Simulation summary

At the r²SCAN shifted to the HSE06 gap level, La6O12Te in R-3 shows an onset of direct absorption at 1 per μm of 4.78 eV, a computed onset above band gap of 0.20 eV, an onset of direct absorption at 10 per μm of 5.95 eV, a direct absorption at 589 nm of 0.00 per μm and an efficiency of an ideal solar cell 0.5 μm thick by direct absorption of 0.0 %.